Relaxed structures from a DFT study of these cases:
- C on O's site with added F near the interface of amorphous SiO2 on amorphous InGaZnO4
- C on O's site near the interface of amorphous SiO2 on amorphous InGaZnO4

They can include metastable forms and reference structures, such as a clean host or a free molecule. Learned potentials proposed many of the starting structures, and made any amorphous part.

A periodic cell (CGa20In20O149Si35Zn20), relaxed in r2SCAN:
245
Lattice="11 0 0 0 11 0 0 0 26.3236" pbc="T T T"
O 4.77 10.299 0.023
Si 9.308 10.055 0.129
O 7.618 9.964 0.198
O 9.777 0.528 0.428
O 6.735 1.888 0.365
O 4.646 3.726 0.541
O 1.539 7.486 0.495
Zn 8.85 2.128 0.578
Zn 0.453 5.783 0.576
Ga 6.28 0.163 0.727
O 2.163 2.51 0.712
O 2.136 10.448 0.789
In 5.389 5.785 0.902
O 9.548 6.005 0.987
O 6.629 7.455 1.149
O 9.982 9.015 1.204
In 8.61 7.531 1.916
Ga 0.905 8.69 1.915
Zn 3.004 3.872 1.968
In 1.915 0.996 2.183
O 9.056 3.209 2.16
O 1.07 4.723 2.179
O 6.046 10.792 2.489
O 4.288 5.398 2.663
Zn 4.602 9.37 2.68
Ga 10.697 3.594 2.836
O 2.685 8.442 2.834
O 6.017 2.853 3.147
O 10.965 7.434 3.088
O 0.743 10.249 3.109
O 0.48 2.017 3.339
O 3.51 10.92 3.338
O 3.158 2.536 3.447
Zn 7.869 2.461 3.457
Zn 3.66 6.988 3.741
O 8.159 8.512 3.702
Ga 5.56 4.52 3.76
Zn 7.406 10.264 3.835
O 7.023 5.646 3.897
Zn 0.824 5.869 3.885
In 5.039 1.216 3.99
O 8.566 0.797 4.205
O 5.131 8.225 4.224
Ga 2.236 9.833 4.16
O 10.378 4.485 4.497
In 10.642 0.575 4.608
In 9.964 8.106 4.796
Zn 6.827 7.407 4.868
O 2.414 6.123 4.964
Ga 2.554 2.18 5.165
In 8.408 4.917 5.328
O 6.193 10.912 5.281
O 1.749 0.537 5.418
O 4.785 4.585 5.439
O 7.302 3.12 5.58
O 2.696 8.988 5.702
O 10.674 9.776 5.689
O 4.26 1.877 5.927
O 8.627 6.926 5.923
Zn 5.031 9.345 5.924
O 0.211 6.978 6.159
In 7.868 1.144 6.339
O 1.84 3.518 6.309
Zn 10.819 3.519 6.274
Ga 3.156 4.939 6.266
O 10.062 1.713 6.368
Ga 1.936 7.504 6.52
Ga 5.671 3.483 6.696
O 6.179 7.941 6.862
O 9.432 4.646 7.254
In 2.063 10.444 7.276
O 3.22 6.415 7.424
O 8.191 10.26 7.389
Ga 10.007 6.469 7.493
Zn 10.05 10.034 7.456
O 6.162 1.834 7.624
O 4.285 10.131 7.585
Ga 4.532 0.958 7.671
O 6.537 4.892 7.714
O 3.978 3.885 7.866
Zn 5.255 6.566 7.924
Ga 7.475 8.655 7.966
O 1.63 8.55 8.161
O 2.765 1.25 8.267
Zn 10.343 1.636 8.432
Ga 2.354 3.032 8.395
O 0.343 10.947 8.456
O 8.469 2.192 8.556
Ga 7.997 4.035 8.582
O 8.791 7.435 8.616
O 0.442 6.07 8.744
O 0.546 3.165 8.839
In 2.337 6.983 9.446
Ga 6.791 1.552 9.473
O 4.558 7.56 9.537
O 5.07 0.726 9.665
Zn 4.771 4.135 9.737
Ga 10.853 4.636 9.727
O 6.935 9.133 9.697
In 4.813 9.605 9.781
O 9.017 4.883 9.94
O 6.59 3.388 10.009
Zn 0.88 9.68 9.991
O 3.086 3.101 10.239
Ga 8.299 6.626 10.289
O 2.791 10.121 10.544
O 3.562 5.59 10.629
In 3.076 1.132 10.782
O 10.403 10.617 10.913
O 7.627 0.882 10.992
In 8.44 9.908 10.952
O 1.41 8.066 11.09
O 0.579 5.103 11.371
C 6.703 6.004 11.406
Ga 4.851 6.792 11.408
O 9.861 2.69 11.535
O 9.194 7.684 11.511
Zn 2.39 4.33 11.572
In 7.812 2.866 11.815
Ga 10.704 1.086 12.011
O 4.736 8.613 12.047
O 1.447 1.729 12.183
O 6.963 5.065 12.212
In 0.149 7.06 12.403
O 3.973 0.516 12.548
O 5.853 2.589 12.641
Zn 10.709 4.005 12.734
In 2.726 9.178 12.663
O 7.518 9.646 12.831
O 4.343 5.831 13.2
Si 5.014 1.371 13.41
Zn 8.468 8.019 13.424
O 9.913 0.171 13.492
O 2.216 4.386 13.537
O 2.042 7.105 13.541
O 10.044 5.645 13.637
Ga 5.751 9.295 13.557
Zn 7.924 0.38 13.75
O 10.323 8.491 13.779
O 1.337 10.234 13.775
O 6 0.253 14.045
O 8.255 2.313 13.971
In 5.409 4.179 13.971
Si 2.901 5.824 13.998
In 1.988 2.255 14.184
O 10.884 2.796 14.225
Si 10.814 9.973 14.209
O 6.656 7.723 14.254
O 4.177 2.394 14.401
O 4.087 9.276 14.532
Si 9.471 2.668 15.018
Si 9.707 5.57 15.231
O 6.417 5.208 15.325
Si 6.938 6.7 15.507
O 8.588 6.708 15.543
O 9.11 4.125 15.624
O 3.313 5.723 15.567
O 10.395 10.13 15.78
O 0.048 5.785 16.106
Si 3.979 9.669 16.116
O 9.622 1.622 16.234
O 1.84 2.049 16.167
O 5.352 10.419 16.489
O 2.717 10.589 16.492
O 7.868 10.788 16.499
Si 9.465 0.079 16.692
O 4.358 3.756 16.939
O 6.412 7.349 16.88
Si 3.501 5.123 17.063
O 3.972 8.363 17.06
Si 2.38 1.006 17.235
Si 6.491 0.191 17.283
O 6.204 1.796 17.254
Si 0.531 5.557 17.627
O 2.015 4.897 17.669
Si 5.111 7.504 17.824
Si 4.908 2.562 17.89
O 3.723 1.481 18.035
O 4.371 6.08 18.043
O 9.853 10.821 18.229
O 0.588 7.039 18.279
O 1.278 0.798 18.397
O 10.501 4.626 18.468
O 6.514 10.693 18.827
Si 10.858 0.717 19.133
O 5.7 8.179 19.185
O 10.071 2.124 19.27
O 5.353 3.18 19.322
O 2.614 8.171 19.597
Si 10.311 3.639 19.739
Si 1.18 7.427 19.718
Si 5.872 9.653 19.884
O 4.352 10.023 20.329
O 3.126 3.996 20.414
O 0.18 8.427 20.499
O 0.108 0.061 20.58
O 0.647 3.583 20.63
Si 4.715 3.88 20.625
O 1.405 6.074 20.56
O 9.096 4.154 20.698
O 5.239 5.402 20.834
Si 3.335 8.891 20.865
Si 1.79 4.601 21.068
O 6.727 9.702 21.246
Si 0.584 9.743 21.372
O 4.063 7.714 21.733
O 2.176 9.662 21.687
O 5.018 3.006 21.947
Si 5.003 6.434 22.06
Si 8.83 3.96 22.285
O 6.479 6.948 22.417
O 7.571 2.993 22.526
O 1.92 4.709 22.667
O 6.09 0.804 22.81
O 8.903 8.004 22.848
O 10.863 9.74 22.795
Si 6.769 10.332 22.761
Si 6.125 2.403 22.956
O 10.18 3.425 22.986
O 8.519 5.384 23.052
O 8.354 10.572 23.072
Si 7.84 6.867 23.239
O 4.357 5.575 23.3
Si 9.435 9.432 23.436
O 6.105 9.354 23.836
Si 2.909 5.071 23.878
O 5.761 2.854 24.473
Si 10.585 3.427 24.564
O 2.346 6.366 24.686
O 0.755 2.341 24.798
O 2.968 3.713 24.774
O 7.565 6.918 24.842
O 9.66 9.372 25.023
O 3.016 0.935 25.1
O 2.836 9.092 25.052
O 10.917 4.917 25.16
O 9.15 3.147 25.307
Si 2.261 2.373 25.417
In 8.708 5.248 25.625
In 6.178 8.455 25.65
Si 2.741 7.583 25.688
Si 3.169 10.483 25.87
Si 5.945 3.196 26.049
O 4.292 7.273 26.167
O 6.865 4.541 26.257

A periodic cell (CGa20In20O149Si35Zn20, charge -2), relaxed in r2SCAN:
245
Lattice="11 0 0 0 11 0 0 0 26.3236" pbc="T T T"
O 6.854 4.536 0.001
O 4.755 10.318 0.042
O 7.625 9.964 0.134
Si 9.317 10.045 0.086
O 9.775 0.528 0.356
O 6.733 1.881 0.38
O 1.545 7.472 0.506
Zn 8.856 2.119 0.601
O 4.62 3.71 0.569
Zn 0.467 5.768 0.599
Ga 6.292 0.147 0.736
O 2.13 2.495 0.72
O 2.114 10.437 0.804
In 5.397 5.795 0.973
O 9.574 6.007 1.019
O 6.668 7.456 1.154
O 9.994 9.021 1.171
Ga 0.926 8.696 1.934
Zn 3.007 3.863 1.992
In 8.655 7.54 1.97
In 1.93 0.988 2.219
O 9.081 3.211 2.164
O 1.096 4.723 2.194
O 6.1 10.78 2.499
O 4.299 5.372 2.706
Zn 4.663 9.355 2.71
O 2.701 8.431 2.846
Ga 10.726 3.59 2.861
O 10.962 7.451 3.098
O 0.763 10.24 3.146
O 6.052 2.843 3.181
O 0.476 1.994 3.341
O 3.548 10.904 3.328
O 3.181 2.518 3.46
Zn 7.905 2.455 3.476
O 8.197 8.55 3.732
Ga 5.595 4.51 3.802
Zn 3.691 6.982 3.755
O 7.061 5.63 3.887
Zn 0.838 5.894 3.926
Zn 7.438 10.291 3.898
In 5.065 1.206 4.019
O 5.167 8.202 4.239
Ga 2.276 9.826 4.169
O 8.599 0.821 4.262
O 10.42 4.5 4.502
In 10.681 0.585 4.695
In 9.999 8.15 4.841
Zn 6.871 7.393 4.876
O 2.455 6.132 4.975
Ga 2.607 2.208 5.201
In 8.459 4.91 5.34
O 6.183 10.902 5.303
O 1.813 0.555 5.423
O 4.829 4.594 5.48
O 7.314 3.143 5.653
O 2.754 9.004 5.721
O 10.737 9.791 5.777
O 8.641 6.912 5.886
Zn 5.056 9.331 5.949
O 4.313 1.896 5.971
O 0.267 6.962 6.141
O 1.897 3.553 6.293
Zn 10.904 3.619 6.334
Ga 3.199 4.956 6.302
In 7.937 1.211 6.406
O 10.133 1.83 6.352
Ga 1.98 7.516 6.528
Ga 5.678 3.487 6.77
O 6.235 7.94 6.879
O 9.465 4.71 7.293
In 2.089 10.468 7.275
O 3.249 6.436 7.434
O 8.259 10.408 7.382
Ga 10.067 6.551 7.534
Zn 10.116 9.76 7.628
O 4.32 10.139 7.623
Ga 4.594 0.958 7.716
O 6.195 1.843 7.733
O 6.535 4.875 7.812
O 4.016 3.928 7.918
Ga 7.568 8.757 7.867
Zn 5.321 6.601 8.016
O 1.668 8.565 8.189
O 2.844 1.24 8.328
O 9.275 8.064 8.288
Zn 10.424 1.602 8.351
O 0.403 10.942 8.444
Ga 2.469 3.032 8.52
O 8.546 2.163 8.567
Ga 8.021 4.005 8.61
O 0.626 3.162 8.816
O 0.468 6.041 8.762
In 2.323 6.944 9.45
O 4.458 7.584 9.535
Ga 6.921 1.466 9.591
O 6.913 9.149 9.565
Ga 10.85 4.591 9.724
O 5.161 0.675 9.811
Zn 4.991 4.223 9.844
In 4.835 9.578 9.767
O 9.008 4.949 9.893
Zn 0.967 9.661 10.007
O 6.744 3.293 10.081
O 3.293 3.059 10.284
O 3.504 5.59 10.652
O 6.293 5.878 10.764
O 2.895 10.085 10.763
O 10.35 10.459 10.781
In 3.19 1.107 10.895
In 8.465 9.588 10.865
O 7.789 0.78 11.129
Ga 8.06 6.046 11.08
O 1.384 8.01 11.118
O 0.666 4.957 11.331
O 9.046 7.543 11.336
Ga 4.811 6.733 11.377
O 9.872 2.727 11.478
Zn 2.457 4.218 11.569
Ga 10.574 1.031 11.735
O 1.323 1.607 11.908
In 7.862 2.935 11.932
O 4.789 8.475 12.104
In 0.074 6.881 12.312
O 5.858 2.736 12.643
O 8.243 5.071 12.727
In 2.688 8.944 12.735
Zn 10.688 4.03 12.807
O 7.617 9.383 12.801
O 3.686 1.194 12.968
O 4.503 5.728 13.204
O 9.974 0.169 13.338
Zn 7.934 0.287 13.269
O 2.395 4.178 13.514
C 9.51 5.627 13.457
O 2.106 6.903 13.473
Zn 8.621 7.76 13.493
O 5.977 0.134 13.612
Si 5.153 1.53 13.589
O 10.469 8.51 13.571
Ga 5.849 9.159 13.553
O 1.41 10.302 13.789
In 1.866 1.873 13.945
Si 3.014 5.646 13.943
O 8.239 2.129 13.973
Si 10.842 9.986 14.077
O 10.874 2.712 14.219
In 5.611 4.186 14.223
O 6.796 7.74 14.486
O 4.124 9.205 14.524
O 4.974 2.356 14.952
Si 9.452 2.526 14.995
Si 9.508 5.415 15.288
O 3.368 5.633 15.537
O 6.348 5.325 15.636
O 10.316 10.024 15.632
O 8.986 3.928 15.68
Si 6.993 6.767 15.782
O 2.113 2.087 15.921
O 10.986 5.579 15.995
O 8.597 6.569 16.009
Si 4.024 9.71 16.073
O 9.67 1.491 16.213
O 5.374 10.558 16.322
O 2.726 10.593 16.422
O 7.878 10.681 16.636
Si 9.475 10.952 16.643
Si 2.465 1.065 17.081
O 4.418 3.79 17.102
Si 3.498 5.1 17.06
O 6.428 7.483 17.107
O 4.023 8.506 17.146
Si 6.483 0.162 17.305
O 6.316 1.774 17.42
Si 0.489 5.451 17.525
O 1.991 4.841 17.606
Si 4.966 2.531 17.938
Si 5.051 7.545 17.932
O 3.776 1.444 17.978
O 4.261 6.145 18.043
O 10.006 10.694 18.145
O 1.275 1.001 18.173
O 0.536 6.945 18.184
O 10.499 4.526 18.429
O 6.325 10.567 18.808
Si 10.945 0.695 18.998
O 10.057 2.027 19.253
O 5.336 3.07 19.429
O 5.548 8.104 19.381
Si 1.081 7.359 19.638
O 2.526 8.103 19.582
Si 10.299 3.55 19.706
Si 5.732 9.622 19.963
O 0.337 0.016 20.404
O 3.098 4.028 20.412
O 0.071 8.382 20.392
O 4.213 9.975 20.431
O 1.272 6.026 20.523
O 0.626 3.516 20.624
Si 4.675 3.836 20.67
O 9.07 4.051 20.655
O 5.261 5.337 20.866
Si 3.235 8.773 20.888
Si 1.734 4.581 21.057
Si 0.522 9.68 21.275
O 6.63 9.755 21.289
O 3.966 7.594 21.737
O 2.055 9.453 21.753
O 4.913 2.985 22.022
Si 4.974 6.375 22.076
Si 8.78 3.925 22.245
O 6.419 6.962 22.439
O 7.5 2.98 22.502
O 10.688 9.829 22.621
O 1.885 4.723 22.654
O 8.836 8.012 22.822
Si 6.657 10.334 22.823
O 5.993 0.81 22.895
O 8.481 5.383 22.926
Si 6.062 2.41 23.002
O 10.118 3.402 22.984
Si 7.81 6.838 23.214
O 8.234 10.569 23.153
O 4.34 5.514 23.316
Si 9.357 9.443 23.406
Si 2.876 5.051 23.882
O 5.983 9.327 23.858
O 5.754 2.894 24.514
Si 10.539 3.427 24.562
O 2.34 6.361 24.683
O 0.711 2.338 24.796
O 2.921 3.692 24.771
O 7.57 6.87 24.821
O 9.697 9.369 24.972
O 2.97 0.919 25.103
O 10.887 4.915 25.149
O 2.834 9.081 25.072
O 9.11 3.153 25.316
Si 2.215 2.356 25.43
In 8.693 5.247 25.696
Si 2.745 7.568 25.702
In 6.173 8.428 25.668
Si 3.155 10.476 25.893
Si 5.931 3.196 26.101
O 4.293 7.25 26.177

A periodic cell (CGa20In20O149Si35Zn20, charge -1, net moment 1 μB), relaxed in r2SCAN:
245
Lattice="11 0 0 0 11 0 0 0 26.3236" pbc="T T T"
O 6.882 4.551 0.005
O 4.762 10.306 0.033
Si 9.316 10.07 0.107
O 7.625 9.971 0.163
O 9.762 0.55 0.402
O 6.72 1.895 0.384
O 1.543 7.487 0.514
Zn 8.842 2.144 0.618
O 4.638 3.764 0.553
Zn 0.461 5.783 0.59
Ga 6.283 0.162 0.719
O 2.166 2.513 0.709
O 2.114 10.454 0.792
In 5.411 5.802 0.952
O 9.558 6.032 0.991
O 6.663 7.464 1.157
O 9.994 9.04 1.185
In 8.652 7.559 1.938
Ga 0.914 8.706 1.923
Zn 2.99 3.886 1.98
In 1.903 1.012 2.19
O 9.025 3.25 2.171
O 1.064 4.738 2.187
O 6.072 10.775 2.475
O 4.297 5.402 2.68
Zn 4.636 9.367 2.714
Ga 10.677 3.622 2.85
O 2.708 8.451 2.824
O 5.993 2.851 3.131
O 10.941 7.47 3.095
O 0.739 10.244 3.119
O 0.411 2.004 3.266
O 3.528 10.92 3.296
O 3.122 2.523 3.413
Zn 7.859 2.518 3.499
O 8.172 8.561 3.683
Ga 5.561 4.511 3.789
Zn 3.653 6.99 3.755
O 7.022 5.635 3.891
Zn 0.792 5.904 3.934
Zn 7.416 10.298 3.87
In 5.046 1.202 3.982
Ga 2.253 9.856 4.142
O 8.565 0.834 4.226
O 5.141 8.199 4.245
O 10.352 4.537 4.475
In 10.653 0.618 4.647
In 9.964 8.19 4.819
O 2.417 6.141 4.941
Zn 6.835 7.404 4.879
Ga 2.579 2.22 5.17
O 1.772 0.56 5.34
O 6.148 10.867 5.253
O 4.769 4.598 5.446
In 8.399 4.958 5.392
O 7.313 3.153 5.514
O 2.655 9.003 5.685
O 8.582 6.977 5.844
O 10.624 9.85 5.768
O 4.295 1.914 5.867
Zn 5.032 9.297 5.958
O 0.201 7.004 6.113
O 1.86 3.586 6.198
O 10.14 1.861 6.304
Zn 10.889 3.661 6.318
Ga 3.156 4.978 6.303
In 7.965 1.26 6.354
Ga 1.907 7.532 6.524
Ga 5.636 3.506 6.718
O 6.218 7.931 6.939
O 9.493 4.777 7.243
In 1.994 10.49 7.222
O 3.04 6.402 7.446
O 8.201 10.488 7.415
O 6.164 1.828 7.546
Ga 10.037 6.607 7.537
O 4.243 10.131 7.538
Ga 4.529 0.952 7.62
O 6.626 4.907 7.596
Zn 10.071 9.826 7.653
O 3.991 3.899 7.893
Ga 7.535 8.827 7.862
O 2.754 1.285 8.048
O 1.593 8.631 8.175
O 9.237 8.122 8.267
Zn 10.379 1.672 8.368
O 8.504 2.232 8.423
Zn 5.702 6.618 8.393
O 0.342 0.009 8.46
Ga 2.418 2.993 8.516
Ga 7.95 4.029 8.602
O 0.584 3.255 8.75
O 0.406 6.145 8.787
Ga 6.829 1.462 9.363
In 2.303 6.973 9.412
O 4.349 7.639 9.516
O 5.056 0.707 9.572
O 6.862 9.096 9.569
Ga 10.788 4.67 9.669
In 4.773 9.62 9.715
Zn 4.822 4.112 9.843
O 8.962 4.996 9.808
O 6.59 3.29 9.866
Zn 1.02 9.722 10.018
O 3.147 3.002 10.272
O 6.284 6.121 10.366
O 3.47 5.544 10.603
O 7.685 0.67 10.788
O 2.936 10.203 10.806
In 8.425 9.609 10.858
O 10.375 10.347 10.857
O 1.429 8.035 11.094
In 3.442 1.183 11.214
Ga 7.962 5.871 11.189
Ga 4.793 6.718 11.332
O 9.773 2.456 11.369
O 0.477 4.961 11.366
Zn 2.305 4.234 11.533
O 9.015 7.376 11.55
Ga 10.669 0.916 11.832
In 7.646 2.56 11.825
O 1.379 1.606 12.009
O 5.447 2.04 12.086
O 4.79 8.486 12.076
In 0.157 6.92 12.349
Zn 10.29 3.881 12.586
C 7.624 4.578 12.57
In 2.736 8.937 12.74
O 7.565 9.474 12.761
O 4.573 5.776 13.104
O 9.979 0.04 13.4
O 3.549 0.975 13.39
O 2.164 6.866 13.399
O 2.478 4.179 13.464
Zn 8.492 7.869 13.455
Si 5.105 1.46 13.58
Ga 5.779 9.183 13.56
Zn 7.956 0.139 13.707
O 10.134 5.554 13.67
O 10.358 8.357 13.708
O 5.968 0.084 13.821
O 1.373 10.055 13.807
Si 3.121 5.64 13.894
In 1.86 2.117 14.032
In 6.099 4.391 14.033
O 8.215 1.994 14.073
O 10.809 2.74 14.119
Si 10.829 9.845 14.149
O 6.755 7.79 14.447
O 4.104 9.156 14.564
O 5.268 2.627 14.653
Si 9.45 2.52 14.989
Si 9.73 5.44 15.238
O 9.039 4.004 15.544
O 3.403 5.667 15.493
O 8.67 6.623 15.614
O 6.265 5.446 15.741
Si 7.036 6.821 15.743
O 10.331 9.998 15.708
O 2.068 2.098 16.025
O 0.069 5.603 16.122
Si 4.031 9.7 16.104
O 9.768 1.536 16.238
O 5.36 10.582 16.355
O 2.731 10.573 16.481
O 7.897 10.767 16.538
Si 9.507 10.998 16.666
O 4.419 3.75 17.038
Si 3.625 5.139 17.007
Si 2.461 1.045 17.145
O 6.633 7.599 17.102
O 4.133 8.491 17.169
Si 6.507 0.187 17.283
O 6.314 1.792 17.402
Si 0.61 5.49 17.625
O 2.135 4.96 17.658
Si 4.969 2.545 17.933
Si 5.223 7.558 17.909
O 3.786 1.446 18.015
O 4.483 6.129 17.976
O 9.953 10.743 18.193
O 1.286 0.939 18.256
O 0.57 6.989 18.263
O 10.622 4.535 18.496
O 6.444 10.569 18.786
Si 10.927 0.707 19.057
O 10.072 2.063 19.299
O 5.36 3.117 19.408
O 5.675 8.103 19.382
O 2.59 8.111 19.619
Si 1.142 7.383 19.707
Si 10.353 3.573 19.764
Si 5.836 9.63 19.941
O 3.122 4.022 20.435
O 4.312 9.991 20.39
O 0.269 0.039 20.481
O 0.146 8.401 20.48
O 1.322 6.032 20.567
O 0.661 3.51 20.703
Si 4.704 3.86 20.663
O 9.122 4.12 20.692
O 5.265 5.37 20.872
Si 3.312 8.826 20.889
Si 1.774 4.584 21.093
Si 0.586 9.717 21.333
O 6.71 9.778 21.285
O 2.15 9.562 21.736
O 4.028 7.656 21.771
O 4.962 3.006 22.013
Si 5.009 6.41 22.082
Si 8.821 3.962 22.274
O 6.472 6.969 22.43
O 7.54 3.021 22.517
O 1.927 4.736 22.688
O 10.801 9.809 22.72
O 8.887 8.031 22.849
Si 6.735 10.362 22.811
O 6.061 0.832 22.899
Si 6.104 2.433 22.995
O 10.152 3.418 23.008
O 8.527 5.402 23.017
O 8.315 10.598 23.138
Si 7.843 6.873 23.233
O 4.383 5.558 23.34
Si 9.419 9.462 23.428
Si 2.928 5.061 23.899
O 6.065 9.355 23.858
O 5.78 2.915 24.509
Si 10.568 3.43 24.58
O 2.372 6.343 24.734
O 0.742 2.345 24.807
O 2.974 3.688 24.77
O 7.573 6.911 24.84
O 9.701 9.39 25.006
O 3 0.923 25.1
O 2.84 9.081 25.073
O 10.907 4.922 25.17
O 9.137 3.159 25.334
Si 2.252 2.365 25.419
In 8.707 5.258 25.649
Si 2.755 7.577 25.719
In 6.185 8.449 25.661
Si 3.161 10.48 25.883
Si 5.946 3.221 26.09
O 4.307 7.282 26.208

A periodic cell (CGa20In20O149Si35Zn20, charge -1, net moment 1 μB), relaxed in r2SCAN:
245
Lattice="11 0 0 0 11 0 0 0 26.3236" pbc="T T T"
Si 9.319 10.054 0.098
O 4.754 10.308 0.066
O 7.627 9.971 0.157
O 9.783 0.533 0.372
O 6.736 1.889 0.386
O 1.555 7.474 0.509
Zn 8.863 2.127 0.59
O 4.633 3.726 0.57
Zn 0.474 5.774 0.591
Ga 6.291 0.157 0.738
O 2.142 2.5 0.724
O 2.105 10.432 0.807
In 5.413 5.796 0.968
O 9.579 6.013 1.013
O 6.678 7.456 1.16
O 10.001 9.029 1.179
Ga 0.925 8.712 1.921
Zn 3.017 3.873 1.984
In 8.665 7.544 1.965
In 1.918 0.995 2.21
O 9.093 3.223 2.152
O 1.103 4.735 2.194
O 6.088 10.803 2.503
O 4.311 5.389 2.705
Zn 4.642 9.381 2.689
O 2.696 8.448 2.843
Ga 10.732 3.606 2.858
O 10.96 7.464 3.094
O 0.749 10.251 3.15
O 6.058 2.862 3.194
O 3.534 10.924 3.329
O 0.485 2.014 3.351
Zn 7.907 2.46 3.44
O 3.188 2.535 3.455
Zn 3.688 6.998 3.744
O 8.193 8.56 3.724
Ga 5.597 4.528 3.811
O 7.064 5.649 3.889
Zn 0.84 5.91 3.913
Zn 7.428 10.301 3.89
In 5.056 1.225 4.013
O 5.157 8.23 4.219
Ga 2.265 9.838 4.163
O 8.585 0.837 4.253
O 10.418 4.518 4.501
In 10.667 0.604 4.688
In 10 8.173 4.828
Zn 6.862 7.412 4.857
O 2.452 6.151 4.97
Ga 2.591 2.219 5.184
In 8.462 4.928 5.335
O 6.18 10.924 5.302
O 1.793 0.571 5.423
O 4.832 4.624 5.49
O 7.301 3.181 5.683
O 2.733 9.023 5.721
O 10.694 9.82 5.788
O 8.649 6.934 5.896
Zn 5.04 9.351 5.928
O 4.294 1.907 5.964
O 0.263 6.997 6.138
O 10.107 1.849 6.344
O 1.888 3.566 6.281
Zn 10.893 3.632 6.335
Ga 3.189 4.968 6.288
In 7.912 1.229 6.393
Ga 1.976 7.531 6.527
Ga 5.67 3.51 6.779
O 6.223 7.95 6.841
O 9.454 4.737 7.307
In 2.057 10.486 7.269
O 3.246 6.449 7.429
O 8.214 10.444 7.425
Ga 10.046 6.59 7.513
Zn 10.073 9.798 7.633
O 4.305 10.148 7.609
Ga 4.574 0.967 7.692
O 6.169 1.861 7.736
Ga 7.546 8.763 7.842
O 3.997 3.934 7.912
O 6.498 4.891 7.873
Zn 5.311 6.618 7.984
O 1.683 8.583 8.209
O 2.825 1.246 8.328
Zn 10.393 1.62 8.338
O 9.252 8.086 8.313
Ga 2.446 3.041 8.492
O 0.374 10.961 8.455
O 8.521 2.189 8.565
Ga 8.015 4.028 8.619
O 0.469 6.091 8.745
O 0.602 3.182 8.768
In 2.351 6.936 9.444
O 4.488 7.57 9.54
O 6.876 9.092 9.548
Ga 6.896 1.479 9.573
Ga 10.861 4.628 9.663
In 4.808 9.583 9.742
O 5.139 0.675 9.809
Zn 4.973 4.213 9.814
O 9.019 4.961 9.908
Zn 0.95 9.607 9.966
O 6.723 3.302 10.108
O 3.244 3.059 10.274
O 3.563 5.577 10.639
O 2.85 10.079 10.744
In 3.131 1.105 10.843
In 8.42 9.584 10.804
O 10.333 10.36 10.789
O 6.357 5.858 10.952
O 7.763 0.772 11.108
Ga 8.122 6.052 11.114
O 1.391 7.971 11.131
O 0.693 4.913 11.283
O 9.806 2.636 11.446
Ga 4.841 6.742 11.391
O 9.047 7.555 11.493
Zn 2.532 4.244 11.598
Ga 10.507 0.944 11.702
O 1.243 1.579 11.927
In 7.808 2.906 11.948
O 4.752 8.496 12.09
In 0.125 6.839 12.355
Zn 10.923 3.759 12.642
O 5.804 2.743 12.694
In 2.675 8.958 12.707
O 7.516 9.462 12.719
O 8.493 5.081 12.778
O 3.636 1.126 12.923
O 4.451 5.791 13.23
O 9.923 0.106 13.344
Zn 7.883 0.316 13.262
C 9.695 5.441 13.427
O 2.342 4.267 13.518
Zn 8.543 8.003 13.484
Ga 5.778 9.204 13.531
O 5.94 0.151 13.648
Si 5.076 1.514 13.581
O 2.064 6.988 13.553
O 10.422 8.446 13.66
O 1.357 10.289 13.817
In 1.792 1.579 13.976
O 8.229 2.136 13.98
Si 2.967 5.713 13.97
Si 10.788 9.945 14.119
O 10.872 2.679 14.214
In 5.37 4.159 14.3
O 6.778 7.787 14.436
O 4.086 9.233 14.52
O 4.804 2.301 14.952
Si 9.45 2.514 14.998
Si 9.603 5.366 15.289
O 6.459 5.28 15.48
O 3.387 5.642 15.557
O 9.027 3.919 15.706
Si 7.022 6.743 15.673
O 10.306 10.01 15.675
O 8.658 6.614 15.755
O 2.034 1.988 15.918
O 0.04 5.565 16.03
Si 4.029 9.688 16.089
O 9.674 1.48 16.213
O 5.366 10.553 16.331
O 2.721 10.536 16.489
O 7.869 10.684 16.622
Si 9.463 10.954 16.673
Si 2.442 1.023 17.114
O 4.45 3.799 17.057
Si 3.521 5.11 17.087
O 6.501 7.378 17.056
O 4.1 8.445 17.107
Si 6.48 0.169 17.301
O 6.305 1.782 17.387
O 2.027 4.839 17.648
Si 0.522 5.442 17.571
Si 4.963 2.536 17.923
Si 5.139 7.508 17.909
O 3.759 1.467 17.965
O 4.322 6.125 18.062
O 1.273 0.966 18.224
O 0.546 6.942 18.203
O 9.978 10.701 18.177
O 10.517 4.517 18.447
O 6.352 10.594 18.811
Si 10.927 0.689 19.04
O 10.051 2.031 19.273
O 5.649 8.103 19.334
O 5.331 3.081 19.407
O 2.544 8.087 19.575
Si 10.309 3.549 19.732
Si 1.096 7.356 19.658
Si 5.777 9.616 19.948
O 3.112 4.032 20.426
O 0.094 8.383 20.411
O 4.248 9.948 20.385
O 0.3 0.017 20.451
O 1.279 6.017 20.534
O 0.643 3.505 20.635
Si 4.69 3.833 20.67
O 9.085 4.072 20.673
O 5.287 5.329 20.866
Si 3.261 8.768 20.872
Si 1.746 4.575 21.073
Si 0.545 9.676 21.302
O 6.653 9.748 21.287
O 3.998 7.591 21.718
O 2.095 9.47 21.735
O 4.936 2.972 22.012
Si 4.995 6.369 22.074
Si 8.795 3.931 22.263
O 6.437 6.957 22.442
O 7.517 2.983 22.51
O 1.89 4.719 22.669
O 10.743 9.792 22.671
O 8.856 8.007 22.83
Si 6.692 10.334 22.818
O 6.024 0.806 22.897
Si 6.081 2.406 23.002
O 10.14 3.405 22.986
O 8.496 5.38 22.965
O 8.274 10.569 23.131
Si 7.823 6.842 23.226
O 4.351 5.512 23.312
Si 9.381 9.436 23.416
Si 2.892 5.046 23.888
O 6.025 9.331 23.865
O 5.761 2.891 24.512
Si 10.556 3.427 24.564
O 2.36 6.352 24.698
O 0.724 2.335 24.802
O 2.94 3.685 24.774
O 7.576 6.881 24.833
O 9.688 9.368 24.989
O 2.982 0.914 25.116
O 2.845 9.078 25.076
O 10.902 4.914 25.156
O 9.121 3.157 25.311
Si 2.228 2.354 25.432
In 8.706 5.249 25.684
Si 2.757 7.566 25.708
In 6.189 8.432 25.673
Si 3.156 10.47 25.9
Si 5.94 3.203 26.096
O 4.307 7.256 26.187
O 6.867 4.54 26.32
